Simulation summary

[PBEsol] C14 Laves phase KAg2, (10-10)-oriented surface, 14.9 Å film: density of states within about 0.2 eV of the Fermi energy = 0.304 states/eV per atom
[r²SCAN+D3(BJ)-ATM] Hf7TiC8 [P4/mmm, no. 123], point defect O_{i} (q = 0), 32-atom cell (remark: doubtful: the average over energy may be far from the value at the Fermi level itself, and can even change the other way): density of states within about 0.4 eV of the Fermi energy = 0.115 states/eV per atom
[HSE06] Zr2NiGeSi [C2/m]: calculated bandgap = 0.00 eV
[HSE06] Y2Sc3InN6 [P2/m, no. 10], point defect C_{N} (next to 4 Sc and 2 Y), 1 in 12: calculated largest spacing between adjacent energy levels near the Fermi level = 0.922 eV, calculated energy gap between occupied and unoccupied states = 0.000 eV
[PBEsol] Mn6FeGaN2 [Fm-3m, no. 225], point defect P_{N}, 1 in 8 (remark: doubtful): ΔE_sub = 3.21 eV
[HISS+SOC] Ta2Ru [I4/mmm, no. 139], (001)-oriented surface, 14.5 Å film: calculated bandgap = 0.00 eV
[r2SCAN] NaTiS2, (11-20) film, about 10 Å thick: calculated bandgap = 0.00 eV
[PET-OMat-S (machine-learned potential)] Ti5Sn3 [P63/mcm, no. 193], point defect Pb_{Sn}, 1 in 12: ΔE_sub = 0.91 eV
[r2SCAN] BaLaZn2Si2 [P-3m1], Cd substituting for Zn, 1 in 8: ΔE_sub = 0.38 eV
[PBEsol+DMFT] Ti4C2O [C2/m, no. 12], (001)-oriented surface, 4.6 Å film: max. long-lived d moment (PM state) = 0.139 μ_B, largest instantaneous d-shell magnetic moment = 1.542 μ_B, quasiparticle mass renormalisation = 1.184
[HSE06] RuIrPd [P3m1], (11-20) surface, 4.1 Å film: density of states within about 0.2 eV of the Fermi energy = 0.747 states/eV per atom
[WC] L12 TiPd3 [Pm-3m] (remark: doubtful: the average over energy may be far from the value at the Fermi level itself, and can even change the other way): density of states within about 0.4 eV of the Fermi energy = 0.929 states/eV per atom